DFT results

InB4P2Sb3 in R3m, at 4 GPa by GGA-PBEsol → average volume per atom 17 Å³/atom